When a neutral Se vacancy (site 4 of 7) in W3MoSSe7 (space group P3m1) (36-atom cell, from the pure elements) is calculated with PET-MAD-S 1.6+D3(BJ) (machine-learned potential), the formation energy E_f is 3.40 eV.
We ran r²SCAN on SnSiGe2 (space group R3m) and found that its D(E) averaged from about 0.4 eV below to about 0.4 eV above EF is 0.053 states/eV per atom.